Computed values

HSE06 hybrid DFT predicts that SnGeSi6O16 (C2/m) (remark: doubtful: it includes the strain energy of another functional's geometry) has an alloy formation enthalpy from the C2/m parent compounds GeSi3O8 and SnSi3O8 of 12.65 meV per atom.